First-principles data

r²SCAN run on Ga2IrSr (Pmmn, no. 59), 193Ir Mössbauer resonance finished: chemical isomer shift of Ir relative to iridium metal = 0.41 mm/s
r²SCAN run on Al2Ir2Mn2TaV (P-4m2, no. 115), 193Ir Mössbauer resonance finished: chemical isomer shift of Ir relative to iridium metal = 1.03 mm/s
r²SCAN run on Al3Ir (Cmcm, no. 63), 193Ir Mössbauer resonance finished: chemical isomer shift of Ir relative to iridium metal = -0.06 mm/s
r²SCAN run on Ni2IrPt (P4/mmm), 193Ir Mössbauer spectrum finished: chemical isomer shift of Ir relative to iridium metal = 0.59 mm/s
r²SCAN run on CuNi2IrO6 (P1), 193Ir Mössbauer spectrum finished: chemical isomer shift of Ir relative to iridium metal = 0.22 mm/s
r²SCAN run on Ga2IrNiRh4 (P4/mmm, no. 123), 193Ir Mössbauer resonance finished: chemical isomer shift of Ir relative to iridium metal = 0.11 mm/s
r2SCAN+rVV10 run on IrSe4Te (C2/m, no. 12), 193Ir Mössbauer resonance finished: chemical isomer shift of Ir relative to iridium metal = -0.84 mm/s
r²SCAN run on Ge4Ir2Sr3 (C2/m, no. 12), 193Ir Mössbauer resonance finished: chemical isomer shift of Ir relative to iridium metal = 0.02 mm/s
r²SCAN run on IrPdSn4 (P4/mmm, no. 123), 193Ir Mössbauer resonance finished: chemical isomer shift of Ir relative to iridium metal = -0.33 mm/s
r²SCAN run on ScIrPdAl (F-43m), 193Ir Mössbauer spectrum finished: chemical isomer shift of Ir relative to iridium metal = 0.87 mm/s, Ir quadrupole splitting = 0.00 mm/s
r²SCAN run on CoIr2Rh9 (P4/mmm, no. 123), 193Ir Mössbauer resonance finished: chemical isomer shift of Ir relative to iridium metal = 0.68 mm/s
r²SCAN run on BaGaGeIr2 (I4mm, no. 107), 193Ir Mössbauer resonance finished: chemical isomer shift of Ir relative to iridium metal = -0.52 mm/s
r2SCAN+rVV10 run on RbIrH2Cl8 (P-1), 193Ir Mössbauer spectrum finished: chemical isomer shift of Ir relative to iridium metal = -0.34 mm/s
r²SCAN run on CuIr2Mg3Y3 (P-62m, no. 189), 193Ir Mössbauer resonance finished: chemical isomer shift of Ir relative to iridium metal = 2.15 mm/s
r2SCAN+rVV10 run on Bi6IrPt (C2/m, no. 12), 193Ir Mössbauer resonance finished: chemical isomer shift of Ir relative to iridium metal = -0.54 mm/s
r²SCAN run on AlCrIr2 (I4/mmm, no. 139), 193Ir Mössbauer resonance finished: chemical isomer shift of Ir relative to iridium metal = 0.27 mm/s
r²SCAN run on Al11IrLa (C2/m, no. 12), 193Ir Mössbauer resonance finished: chemical isomer shift of Ir relative to iridium metal = 0.27 mm/s
r2SCAN+rVV10 run on In2IrLaTe (P4/mmm, no. 123), 193Ir Mössbauer resonance finished: chemical isomer shift of Ir relative to iridium metal = 1.29 mm/s
r²SCAN run on Ir3O9Sr2 (I23, no. 197), 193Ir Mössbauer resonance finished: chemical isomer shift of Ir relative to iridium metal = -0.21 mm/s
r²SCAN run on Hg2IrF8 (C2/m), 193Ir Mössbauer spectrum finished: chemical isomer shift of Ir relative to iridium metal = -1.62 mm/s
r²SCAN run on Sc2IrGe (P21/m), 193Ir Mössbauer spectrum finished: chemical isomer shift of Ir relative to iridium metal = 1.58 mm/s
r²SCAN run on Ir2NiV (R-3m, no. 166), 193Ir Mössbauer resonance finished: chemical isomer shift of Ir relative to iridium metal = 1.01 mm/s
r²SCAN run on IrNSr (P4_2/mmc, no. 131), 193Ir Mössbauer resonance finished: chemical isomer shift of Ir relative to iridium metal = 1.86 mm/s
r²SCAN run on NaIrIn5 (P4/mmm), 193Ir Mössbauer spectrum finished: chemical isomer shift of Ir relative to iridium metal = -0.41 mm/s